DFT results

W<sub>2</sub>Ru<sub>3</sub>Ir<sub>3</sub> (Pm), neutral vacancy on the iridium sublattice (V<sub>Ir</sub>) (site 2 of 3), calculated in a cell of 32 atoms; HSEsol; density of states N(E) averaged over approximately E<sub>F</sub> ± 0.4 eV: 0.403 states/eV per atom
Ca<sub>5</sub>Bi<sub>3</sub> (P6<sub>3</sub>/mcm); TASK; density of states N(E) averaged over approximately E<sub>F</sub> ± 0.4 eV: 0.220 states/eV per atom
Lu<sub>5</sub>Rh<sub>3</sub> (P6<sub>3</sub>/mcm), neutral vacancy on the lutetium sublattice (V<sub>Lu</sub>) (3-fold site), calculated in a cell of 32 atoms; HSE06 hybrid DFT; density of states N(E) averaged over approximately E<sub>F</sub> ± 0.4 eV: 0.493 states/eV per atom
A15 Mo<sub>3</sub>Ir, hafnium substituting for molybdenum (Hf<sub>Mo</sub>), 1 of 24 replaced; r2SCAN+SOC; density of states N(E) averaged over approximately E<sub>F</sub> ± 0.4 eV: 1.020 states/eV per atom
Zr6RuSn2 (P-62m), neutral H interstitial, 27-atom cell; optB88-vdW; density of states N(E) averaged over approximately E<sub>F</sub> ± 0.4 eV: 0.972 states/eV per atom
FeIr<sub>2</sub>Pt (I-4m2), ruthenium substituting for iron (Ru<sub>Fe</sub>), 1 of 8 replaced; r2SCAN meta-GGA; density of states N(E) averaged over approximately E<sub>F</sub> ± 0.4 eV: 0.840 states/eV per atom; degree of spin polarisation around E<sub>F</sub>: -7.47 %; net spin magnetisation per cell: 25.81 μB; maximum local spin moment: 3.390 μB
CaMg<sub>8</sub>Al<sub>4</sub> (C2/m), neutral magnesium-on-aluminum antisite defect (Mg<sub>Al</sub>), calculated in a cell of 26 atoms; DFT (PBEsol); density of states N(E) averaged over approximately E<sub>F</sub> ± 0.4 eV: 0.404 states/eV per atom
Mn3IrPt11Ga (P4mm); DFT-LDA; density of states N(E) averaged over approximately E<sub>F</sub> ± 0.4 eV: 0.822 states/eV per atom; degree of spin polarisation around E<sub>F</sub>: 34.43 %; maximum local spin moment: 3.577 μB
ordered Sc<sub>1.5</sub>Al<sub>0.5</sub>N (P6<sub>3</sub>/mmc), neutral vacancy on the nitrogen sublattice (V<sub>N</sub>), calculated in a cell of 48 atoms; DFT-LDA; density of states N(E) averaged over approximately E<sub>F</sub> ± 0.4 eV: 0.446 states/eV per atom
CaZn<sub>2</sub> (P6<sub>3</sub>/mmc), magnesium substituting for zinc (Mg<sub>Zn</sub>) (6-fold site), 1 of 24 replaced; r2SCAN meta-GGA; density of states N(E) averaged over approximately E<sub>F</sub> ± 0.4 eV: 0.439 states/eV per atom
SrAu<sub>2</sub>Cu (R-3m), silver substituting for copper (Ag<sub>Cu</sub>), 1 of 8 replaced; BEEF-vdW; density of states N(E) averaged over approximately E<sub>F</sub> ± 0.4 eV: 0.283 states/eV per atom
CaAu<sub>6</sub>Si<sub>2</sub> (P4/mmm), copper substituting for gold (Cu<sub>Au</sub>) (14-fold site), 1 of 24 replaced; r2SCAN meta-GGA; density of states N(E) averaged over approximately E<sub>F</sub> ± 0.4 eV: 0.282 states/eV per atom
CoNi<sub>2</sub>Ga<sub>6</sub> (P-3m1), neutral cobalt-on-nickel antisite defect (Co<sub>Ni</sub>), calculated in a cell of 36 atoms; HSE06 hybrid DFT; density of states N(E) averaged over approximately E<sub>F</sub> ± 0.4 eV: 0.364 states/eV per atom
Mg19Sn2In3 (P1), far pair; DFT (PBEsol); density of states N(E) averaged over approximately E<sub>F</sub> ± 0.4 eV: 0.410 states/eV per atom
TiNi<sub>5</sub>Cu<sub>2</sub> (I4/mmm), neutral vacancy on the copper sublattice (V<sub>Cu</sub>), calculated in a cell of 32 atoms; HISS; density of states N(E) averaged over approximately E<sub>F</sub> ± 0.4 eV: 0.343 states/eV per atom
BaAu<sub>2</sub>Sn (R-3m), zinc substituting for gold (Zn<sub>Au</sub>), 1 of 16 replaced; HSE06 hybrid DFT; density of states N(E) averaged over approximately E<sub>F</sub> ± 0.4 eV: 0.314 states/eV per atom